* Pt5/Cu(111), before reaction with the surface: RPBE (remark: the same calculation in r2SCAN+rVV10 missed its lab check; a larger cell may hold a lower, longer shape) energy of the heaped or upright form less the flat-lying form 0.87 eV
* dissociation of adsorbed SiCl into adsorbed Cl and Si on Ru(0001): r2SCAN+rVV10//rev-vdW-DF2 (remark: not checked against measurements) energy of reaction with all species adsorbed separately -0.42 eV
* amorphous InGaZnO4 of low density (5.53 g/cm³), O atom (bonded to 2 In and 1 Zn at 1.97 to 2.07 Å), defect-free, quenched sample 8: r2SCAN with semicore states (remark: such values missed their lab check; a learned potential made the glass) C_Q(¹⁷O) 5.04 MHz
* orthorhombic lutetium monosilicide (No. 63), hop of a host Lu atom into an adjacent Lu vacancy, d = 3.58 Å, Δ(x, y, z) = (-0.5, 0.22, -0.5) in fractional coordinates: r2SCAN + a wind-force scattering model (remark: this method missed its lab check; its sign is often wrong in transition metals) electron-wind coefficient K = Z*_wind ρ for current along the jump (negative for a push along the electron flow) -172 μΩ cm, wind effective valence times resistivity, K, for current flow parallel to a (negative sign for a wind force along the electron flow) -307 μΩ cm, wind-force coefficient for electromigration, K = ρZ*_wind, with j ∥ b (negative = force in the direction of electron flow) -168 μΩ cm, electron-wind coefficient K = Z*_wind ρ for current along c (negative for a push along the electron flow) -15 μΩ cm
* beta-Si3N4 (0001) surface, 6.0 NH2/nm² + 6.0 NH/nm², reaction N-H* + Zr(NEtMe)4 → N-Zr(NEtMe)3* + HNEtMe (first ligand exchange), 1.50 nm² supercell: ωB97M-V//r2SCAN+rVV10 (remark: r2SCAN+rVV10 missed its lab check on barriers) ΔE‡ (from the adsorbed state) 0.86 eV, transition state energy with respect to the isolated reactants -0.16 eV, reverse reaction barrier relative to the adsorbed product state 0.52 eV
* dicobalt hexacarbonyl tert-butylacetylene adsorbed on TiN(111), with a full layer of NH in the places of the next N, molecularly adsorbed at 0.68 per nm²: rev-vdW-DF2 (remark: not checked against measurements; an idealized termination) electronic adsorption energy ΔE_ads, exothermic negative -1.03 eV
* vapor-phase conversion of MoCl4 to Mo(CH3CH(CH3)O)Cl3 by protonolysis with CH3CH(CH3)OH (byproduct HCl): ωB97M-V//ωB97X-D3(BJ) (remark: this method missed its lab check on transition metals' reaction enthalpies) ΔH of reaction at 298 K -0.3 kJ mol⁻¹, Gibbs free energy change for the reaction at 100 °C and 1 bar 6.3 kJ mol⁻¹, Gibbs free energy change for the reaction at 200 °C and 1 bar 8.7 kJ mol⁻¹, Gibbs free energy change for the reaction at 300 °C and 1 bar 11.1 kJ mol⁻¹, Gibbs free energy change for the reaction at 400 °C and 1 bar 13.4 kJ mol⁻¹
* baddeleyite (zirconium dioxide), Rh at the Zr position, total spin moment of 1 μB in the -2 charge state and 0 μB in the -3 charge state: HISS (remark: one charge is never the lowest (negative U); this method missed its lab check) (2-/3-) CTL above the VBM 4.86 eV, (2-/3-) CTL below the CBM 1.28 eV